Calculated properties

In4GaAlP6 [#8], +3% uniaxial strain along [100], other dimensions held by DFT-PBEsol → average nearest-neighbor distance 2.479 Å, minimum first-shell distance around P 2.411 Å, longest P bond length in the first coordination shell 2.565 Å
rock-salt SrS, +1.2% biaxial strain in the (110) plane by DFT-PBE → computed lowest direct bandgap 2.934 eV; vs expt.: unstrained SrS (NaCl type, Fm-3m): smallest direct gap 4.83 eV (single crystal, 2 K, direct gap at X point)